RuCo3Ge3Si in R3 | r²SCAN | net moment: 0.31 μB/atom